Ta-on-W substitutional defect in suspended monolayer 2H-WS2 subjected to 2% equibiaxial tension by rev-vdW-DF2 (remark: not checked against measurements) -> neutral formation energy with elemental references body-centred cubic tantalum and tungsten -0.71 eV
otherwise uncovered Si0.5Ge0.5(001)-2×1, commensurate with the silicon lattice at −2.0% strain, reaction Ge2H5* → GeH2* + GeH3* (decomposition of an adsorbed fragment; the group's GeH3 moves to a surface Si atom that is three or more bonds from its site, and its Ge atom bonds to a surface Ge atom that is two bonds from its site) at the two atoms of one dimer (Si-Ge2H5 and Si-H), A = 2.36 nm² per surface cell by HSE06-D3(BJ)//r2SCAN+rVV10 (remark: not checked against measurements; a bare dimer is flat rather than buckled in some state; a state with two lone dangling bonds may have a lower, spin-polarized form; its electronic state is in doubt; one random arrangement of the alloy; other bonds change too; the surface rearranged as it relaxed) -> energy of reaction 0.12 eV
CF3CHCHC(CF3)O* → CF3CCHC(CF3)O* + H* on Al/Cu-terminated θ-CuAl2(101) by r2SCAN+rVV10//rev-vdW-DF2 (remark: the same calculation in rev-vdW-DF2 missed its lab check; the surface itself rearranges) -> forward barrier E_a,fwd, referenced to the adsorbed reactant 1.42 eV
GaN (gallium nitride), molybdenum-for-gallium substitution (Mo_{Ga}), charge +2, spin 1/2, about Cs symmetry, nucleus: Ga with 4 N at 1.92 to 2.01 Å, 3.26 Å from the atom with the most spin, mean of 2 alike by HSE06 hybrid DFT (remark: the isotropic part lacks core polarization) -> Fermi contact term for ⁶⁹Ga 66.1 MHz, ⁶⁹Ga anisotropic hyperfine parameter b (A∥ = a + 2b) 4.97 MHz
thermal atomic layer deposition of Ru on Ru(0001) using Ru(hfac)2(CO)2 followed by SiH4, doses: 10 Pa for 2 s then 100 Pa for 10 s, with 5 s purges, hfac: hexafluoroacetylacetonate by a mean-field microkinetic model on optB88-vdW//rev-vdW-DF2 (worse than guessing on published processes) (remark: this model missed its lab check; the model has no sink for the precursor's carbon, so any that stays limits growth; no growth of Ru, with solid Ru2Si3 favoured; that may be false, as this functional puts deposition too far uphill) -> net Ru atom uptake per ALD cycle at 100 °C 0.00 atoms/nm², net Ru atom uptake per ALD cycle at 200 °C 0.00 atoms/nm², net Ru atom uptake per ALD cycle at 300 °C 0.00 atoms/nm²
baddeleyite-type hafnium oxide, titanium–nitrogen complex (Ti_{Hf}–N_{i}), total spin moment of 1 μB in the +2 charge state and 0 μB in the +1 charge state by DD-r2SCAN (remark: a lower electronic state was found; such values missed their lab check) -> vertical emission energy for radiative electron capture at charge state +2 1.83 eV, vertical photoionisation energy for electron release from charge state +1 6.10 eV
W (tungsten) (space group Pm-3n, no. 223), beryllium substitutional (Be_{W}), most stable of the symmetry-inequivalent sites by optB86b-vdW on r2SCAN geometries (remark: not checked against measurements) -> dissolution energy of Be, referenced to bulk Be 0.99 eV
solution-phase Si-Si bond oxidation of SiF3-SiH2F (Si cluster model, oxidizer: H2O2, solvent: water), extra explicit H2O: 3, etchant: 1 mol/L, reaction type: multistep oxidation by r2SCAN-D4/SMD//B3LYP-D4 (remark: this method missed its lab check; the change with temperature is unreliable) -> log10 of the reaction rate per bond in 1/s from the Eyring equation at 80 °C with 1 M etchant 8.9
SiH2I2* → SiHI2* + H* step on Si-terminated t-MoSi2(112) at a PF3 precoverage of 4.0 nm⁻², in-plane cell area 1.24 nm² by optB88-vdW//rev-vdW-DF2 (remark: the same calculation in rev-vdW-DF2 missed its lab check on clean surfaces' barriers; the layer has a lower arrangement that the search missed; the surface itself rearranges; the layer rearranges into a lower form than its reference; the search may have missed a lower arrangement of the layer; only an estimate, as no saddle converged) -> TS energy vs. gas-phase reactant 0.52 eV
β-Si3N4(0001) with 6.0 NH2 and 6.0 NH per nm², adsorbed product of the step Hf-N-H* + Si2Cl6 → Hf-N-Si(SiCl3)Cl2* + HCl (earlier: HfCl4 binds at N-H and loses Cl as HCl, then NH3 replaces the grafted group's Cl with NH2, releasing HCl (three times); SiCl3 = trichlorosilyl), coverage 0.67 per nm² by r2SCAN on r2SCAN+rVV10 geometries (remark: the product may have lower forms) -> adsorption-induced vacuum level shift ΔE_vac (relative to the surface without adsorbate) 1.96 eV
antiparallel bilayer of GaSe-type AlS on HfS2 with its upper layer shifted 7/12 of the cell's long diagonal from AbC CbbC stacking, labels start at the bottom plane, anions in upper case, common lattice imposed by strain, AbC AccA falls at 1/3 by r2SCAN+rVV10 (remark: not checked against measurements) -> energy relative to AbC AccA stacking 14.90 meV per unit cell, vertical distance between the nearest atomic planes of adjacent layers 3.234 Å, Δφ (electrostatic potential in vacuum, above minus below) 30.6 mV
4H-silicon carbide, iron-for-carbon substitution (Fe_{C}), 4H stacking, cubic-like k site of C, charge +1, 1 unpaired electron, Fe relaxed away from the site like an interstitial beside a vacancy, free-carrier–phonon scattering omitted, averaged over crystal directions by HSE06 (partly with r2SCAN force constants) + T-matrix and Boltzmann transport (remark: the same calculation in r2SCAN missed its lab check on dopants that give free carriers; the defect's scattering is probably a little low; leaves out scattering by the defect's spin or reorientation; may not be converged in the phonon mesh; from a small supercell, whose images affect the defect strongly) -> defect concentration n_d that lowers κ_L by 10% at 300 K 1.4e+18 cm^-3, defect concentration n_d that lowers κ_L by 50% at 300 K 2.9e+19 cm^-3
luzonite Ga3AlAs4 (space group P-43m, no. 215), interstitial titanium (Ti_{i}), ordered alloy by DD-RSH-CAM (remark: a lower state may be missing; this method missed its lab check on levels) -> PL band width W(300 K) for electron capture by the +2 state 0.21 eV
α-alumina, osmium-for-aluminum substitution (Os_{Al}), charge -2, spin 1/2, about C1 symmetry, nucleus: Al with 6 O at 1.79 to 2.15 Å, 2.59 Å from the atom with the most spin by HSE06 hybrid DFT (remark: this charge is never the stable one; the isotropic part lacks core polarization) -> ²⁷Al Fermi contact coupling A_iso 26.7 MHz, ²⁷Al anisotropic hyperfine constant b (A∥ = a + 2b) 2.62 MHz
Ta solute atom in the Σ9 (221)/[1-10] symmetric tilt GB of face-centred cubic Ir, solute swapped for an Ir atom 2.4 Å from the plane of the boundary, one per 0.89 nm² of boundary area by r2SCAN meta-GGA (remark: this method missed its lab check) -> ΔE_seg (bulk Ir substitutional reference, negative = exothermic segregation) 0.24 eV
the gas-phase ligand exchange Co(acac)2 + Si2H6 → CoH(acac) + CH3C(O)CHC(CH3)OSiH2SiH3, acac: acetylacetonate by r2SCAN-D4//ωB97X-D3(BJ) (remark: not checked against measurements; the saddle lies below the separated products) -> H(TS) − H(separated reactants) at 298 K on the quartet path 68.3 kJ/mol
amorphous Ga-Zn oxide (Ga:Zn = 1:1), Ga atom (neighbours O at 1.84, 1.84, 1.85 and 1.85 Å; nearest metal Zn at 2.89 Å; 4.41 Å from the defect) at an O vacancy holding one H (charge 0; as H on metal; the missing O was bonded to 1 Ga and 3 Zn; nearest metals Zn at 1.7 Å, Zn at 2.0 Å, Ga at 2.2 Å, Zn at 2.7 Å and Zn at 3.0 Å) by LAK on r2SCAN geometries (remark: a learned potential made the glass; it may ionize in a larger cell; this form is never the stable one in HSE06) -> s-orbital spin population in the atom's PAW sphere 0.003 electrons, p contribution to the atom's net spin in its projector augmented-wave (PAW) sphere 0.002 electrons, d spin density integrated over the atom's PAW sphere 0.001 electrons
gaseous Rh(Me-amd)2, name: bis(N,N'-dimethylacetamidinato)rhodium by G0W0@ωB97X-D3(BJ)//ωB97X-D3(BJ) (remark: not checked against measurements) -> electron binding energy of occupied level 7, numbered downward from the highest with degenerate levels taken together 7.5 eV, electron binding energy of occupied level 8, numbered downward from the highest with degenerate levels taken together 7.9 eV, electron binding energy of occupied level 9, numbered downward from the highest with degenerate levels taken together 7.9 eV, electron binding energy of occupied level 10, numbered downward from the highest with degenerate levels taken together 8.3 eV, electron binding energy of occupied level 11, numbered downward from the highest with degenerate levels taken together 9.3 eV, electron binding energy of occupied level 12, numbered downward from the highest with degenerate levels taken together 9.4 eV
c-Si (Fd-3m) at a substitutional O doping level of 7.7×10²⁰ cm⁻³ (atomic fraction 1.56%), neutral dopants in a periodic supercell, undoped r2SCAN lattice parameters, C_2v site symmetry, without SOC by r2SCAN meta-GGA (remark: not checked against measurements; other states lie between the host-like edges) -> calculated energy gap between the highest occupied and lowest unoccupied bands of the doped cell on the k-point mesh 0.353 eV
O vacancy near the interface of amorphous Al2O3 on bixbyite In2O3(001), site in the amorphous Al2O3 film, 3.1 Å off interface 2, CN = 3 (Al) by HSE06 hybrid DFT (remark: one site in one model) -> net spin moment of the cell at charge +2 0.00 μB, shortest distance between Al atoms on opposite sides of the vacancy, charge state +2 4.05 Å
MoO2I2* → MoOI2* + O* on Mo(321) already carrying 12.6 × 10¹⁴ NH/cm², in-plane cell area 1.11 nm² by harmonic transition-state theory on rev-vdW-DF2 (remark: this method missed its lab check on clean surfaces' barriers; the barrier may be too high, as the path starts above the reactants' lowest state; the layer rearranges into a higher form than its reference, and a lower one may exist; may be too fast, as any rise to the separated fragments isn't counted) -> log10 of the probability of reaction per impinging gas molecule at 300 °C, provided the layer does not block it 0.0
beta-gallium oxide, cerium-for-gallium substitution (Ce_{Ga}), octahedrally coordinated Ga site, q = +1 by HSE06 hybrid DFT -> radial distance R of the 2 nearest O atoms from Ce 2.13 Å, radial force constant k_r between Ce and each of its 2 nearest O neighbours 9.9 eV/Å², d(Ce–O) for the 3rd nearest O atom 2.14 Å, spring constant for stretching between cerium and the 3rd closest oxygen atom 9.2 eV/Å², Ce–O distance (4th nearest O atom) 2.25 Å, Ce–O stretching force constant for the 4th nearest O atom 5.9 eV/Å²
H3PO4-mediated Hf–O bond scission in the HfO2 model cluster Hf(OH)3-OHf(OH)3 in water, 2 added explicit waters, c(etchant) = 1 mol/L, via initial addition of the new group to the metal by B3LYP-D4/C-PCM (remark: this method missed its lab check; the metal has fewer neighbors than in many solids, so may react far more easily than its film; the metal may hold too few waters; ωB97M-V's barriers on metals are below measured ones; forms with a further bridge, which can be much lower, were left out) -> free-energy increase ΔG at 25 °C between the two states identified by ωB97M-V as setting the barrier 46.8 kJ/mol
α-phase PdCl2(110), reaction Pd* + 2 Cl* + 2 NMe3(g) → Pd vacancy + PdCl2(NMe3)2(g) at a top Pd atom (originally bonded to 4 Cl), surface area of 1.55 nm² per cell by HSE06-D3(BJ)//r2SCAN+rVV10 (remark: not checked against measurements) -> net reaction energy per atom removed 2.07 eV